First-principles data

Formula  Theory  Remark  Activation enthalpy at 298 K (one step, from separated reactants) [kJ/mol]
gas-phase reaction MoO2Cl2 + NH3 → MoO2Cl(NH2) + HCl  r2SCAN-D4//PBE0-D3(BJ)  not checked against measurements; the barrier from the reactants' complex may be much higher  59.6